Crystal	Space group	System	experiment	Theory	Remark	E$_{form}$ [eV/atom]
ordered In$_{0.5}$Ga$_{0.5}$S$_{0.75}$Te$_{0.25}$	P3m1	-	-	MACE-MPA-0+D3(BJ) (machine-learned potential)	-	-0.53
In$_2$SeBr$_6$	I4/m	-	-	PET-OMat-S (machine-learned potential)	-	-0.54
TbSH	P4/nmm	-	-	DFT (PBEsol)	-	-1.53
In$_2$Ga$_2$AsBi$_3$	Pmm2	-	-	DFT (r2SCAN)	-	-0.09
ordered In$_{0.5}$Ga$_{0.5}$Sb	P2/m	-	-	hybrid DFT (HSE06)	doubtful: it includes the strain energy of another functional's geometry	0.08
FeSnSi	I4/mmm	-	-	GAM	-	-0.10
ordered W$_{0.25}$Mo$_{0.75}$N	Cmm2	-	-	hybrid DFT (HSE06)	-	-0.21
ordered Mg$_{0.25}$Cd$_{0.5}$Zn$_{0.25}$Se	P$\bar{4}$2m	-	-	hybrid DFT (HSE06)	-	-0.95
Y2CoPdC	P4/mmm	-	-	DFT (PBEsol)	-	-0.58
VNbCSn	P$\bar{6}$m2	-	-	rev-vdW-DF2	-	-0.45
scheelite-type barium tungstate	-	I41/a symmetry prior to optimization	formation enthalpy -2.942 eV/atom (298 K)	LAK	doubtful: it includes the strain energy of another functional's geometry	-2.98
LiTaSe$_3$	R3c	-	-	hybrid DFT (HSE06)	-	-0.88
HfZr$_2$Se$_3$Te$_3$	P3m1	-	-	rev-vdW-DF2	-	-1.16
HfTi$_2$S$_5$Se	P3m1	-	-	DFT-LDA	-	-1.48
RbKAgP	P2$_1$/m	-	-	DFT (r2SCAN)	-	-0.43
ordered Sr$_{0.5}$Ca$_{0.5}$O$_2$	C2	-	-	MACE-MPA-0 (machine-learned potential)	-	-2.10
Rb2AsBr5	I4mm, no. 107	-	-	PBEsol+D3(BJ)	doubtful: it includes the strain energy of another functional's geometry	-1.36
AlZn$_3$	R$\bar{3}$m	-	-	PET-OMat-S (machine-learned potential)	-	0.02
Cs2Pb2I3Cl2Br	Amm2	-	-	r²SCAN+SOC	-	-1.46
ZrRhPtAu	Pmmm	-	-	DFT-LDA	doubtful: it includes the strain energy of another functional's geometry	-0.81
ordered PbSnS$_{1.5}$Te$_{0.5}$	Pmmm	-	-	hybrid DFT (HSE06)	-	-0.39
Cu3AuSn2	P-3m1	-	-	DFT-LDA	-	0.12
Mn$_3$FeB$_4$	Pm	-	-	DFT (PBEsol)	-	-0.54
LaNi$_2$Sn	R$\bar{3}$m	-	-	MS-PBEl	-	-0.49
V$_2$Ni$_3$	I4/mmm	-	-	PET-OMat-S (machine-learned potential)	-	-0.17
K3Au2I	P4/mmm	-	-	DFT (PBEsol)	-	-0.58
V$_2$AgCu	P4mm	-	-	rev-vdW-DF2	-	0.21
In3Al2GaP6	C2/m	-	-	DFT (r2SCAN)	-	-0.16
LiSnAs	R$\bar{3}$m	-	-	rev-vdW-DF2	-	-0.38
Ag2WS4	I-42m	-	-	optB88-vdW	-	-0.42
Mg$_2$MoO$_5$	Cmcm	-	-	r²SCAN+D3(BJ)-ATM	-	-2.53
ZrWNb$_2$N$_4$	P3m1	-	-	hybrid DFT (HSE06)	-	-1.03